Within B2GP-PLYP-D3(BJ)//ωB97X-D3(BJ), gaseous Cu(acac)(NCMe) (name: (acetonitrile)(acetylacetonato)copper) (remark: not checked against measurements; the ion may have a lower form) is found to have an adiabatic electron affinity (rearranged anion) of -0.07 eV.